| Compound | Space group | Method | Cr spin magnetic moment m_s [μB] |
|---|---|---|---|
| Cr3B4 | Immm, #71 | GGA-PBEsol | 0.00 |